Simulation summary

A surface C atom (bonded to 3 H, and to C of the adsorbate; 1.1 Å below the adsorbate-free surface's top heavy atom) beside reacted EtCOOH (turned into C4H9O2 (with CH3 from the slab, on Si)) on SiO₂(101) (α-cristobalite, OSiMe3: 2.4 nm⁻², OH: 2.4 nm⁻²) (coverage 0.61 per nm²) was studied in r2SCAN+rVV10 (remark: one of several forms of this termination; other products may be lower), where its d(C–H) equals 1.09 Å and its C–C(adsorbate) bond length equals 1.52 Å.